DFT results

We ran r²SCAN+rVV10 on Ga2Al2P3Sb in Amm2 and found that its calculated band gap Eg is 0.5 eV.
As measured, GaSe (R3m) has a highest zone-centre phonon of 307.4 cm⁻¹ (γ, single crystal, 298 K, A1 mode, Raman scattering). When gamma-GaSe in R3m is calculated with BEEF-vdW (remark: doubtful: the differences between the cells may be largely numerical noise or rounding; without LO-TO splitting), the highest phonon wavenumber at q = 0 (without LO–TO splitting) is 288 cm^-1.
When Ru2SiZr in Fm-3m is calculated with r2SCAN, the cell parameter a is 6.180 Å, the density is 9.045 g/cc, the nearest-neighbor distance averaged over all atoms is 2.676 Å, the distance from ruthenium to the closest atom in its first coordination shell is 2.676 Å and the maximum first-shell bond length around ruthenium is 2.676 Å.
When BePb3STe3 in R3m is calculated with PBEsol, the bulk modulus B0 is 34 GPa.
We ran r2SCAN on Ba3O2P2Se6 in P-3m1 (+1.5% isotropic strain within the (0001) plane) and found that its strain along the (0001) plane normal is -0.713 %.
We ran PBEsol on V3Mo in P4/mmm and found that its single-crystal elastic constant C44 is 15.85 GPa, its polarization-averaged intraband plasma energy is 7.497 eV, its ωp (basal plane) is 7.393 eV, its ħω_p,c is 7.702 eV, its ρ0λ averaged over transport directions is 4.263 10⁻¹⁶ Ω m² and its (ρλ)_ab is 4.360 10⁻¹⁶ Ω m².
When Ag2AsO6Ta in P-1 is calculated with PBEsol, the average volume per atom is 14 Å³ per atom.
When BaAgZn2 in Fm-3m is calculated with HSE12s, the calculated band gap Eg is 0.0 eV.
We ran PBEsol on Ta2AlC in R3m (remark: without LO-TO splitting) and found that its highest phonon wavenumber at q = 0 (without LO–TO splitting) is 679 cm^-1.
We ran PBEsol on BrCdHO in P6_3mc (+3% isotropic strain within the (0001) plane) and found that its E(ε) − E(0) is 8.129 meV atom⁻¹ and its direction-averaged in-plane stress σip (positive for tension) is 2.617 GPa.
We ran PBEsol on Ag3Au3Sn2 in P-6m2 and found that its E_form is -0.1 eV per atom.
We ran PET-OMat-S (machine-learned potential) on Nb3Ti3Ge2Si in P-62m (remark: without LO-TO splitting) and found that its highest phonon wavenumber at q = 0 (without LO–TO splitting) is 462 cm^-1.